At the r²SCAN level, a neutral Al-on-Ag antisite in Ca2AgAl7 (P4mm) (40-atom cell, from the pure elements) (remark: doubtful) shows an energy of formation of 0.48 eV. At the MACE-MPA-0 (machine-learned potential) level, a (11-20)-oriented surface of CoPtNiAl (R3m, #160) (d_slab = 8.1 Å) shows a surface energy γ of 1.68 J m⁻². According to r²SCAN+rVV10, a nanosheet of HfSeTe (P-3m1, #164) (2 layers thick) has an electron affinity of 4.80 eV. According to r²SCAN, F substituting for O in SrRuTeO6 (P312) (1 in 18) (remark: doubtful) has a computed largest energy gap near the Fermi level of 0.433 eV. According to HSE06, the (11-20) surface of CaSnTeO6 (P312) (5.3 Å film) has an electron affinity of 4.73 eV. According to HSE06, substitutional S on the P site in In4N2PAs (P-42m, #111) (1 in every 4 substituted) (remark: doubtful: it includes the strain energy of another functional's geometry) has a ΔE_sub of -0.99 eV. According to r²SCAN, ordered Sc4Al0.5In0.5BiN2 (Imm2, #44) has a formation energy of -1.30 eV atom⁻¹. According to SevenNet-l3i5 (machine-learned potential), Pt2AuSn6 (P-31m, #162) has a C44 of 17.89 GPa, a polycrystalline Poisson's ratio ν (Hill average) of 0.443, a longitudinal sound velocity vl (polycrystalline) of 3.046 km/s, a speed of sound (shear waves, polycrystal) of 0.972 km/s and an elastic Debye temperature θD of 112.0 K.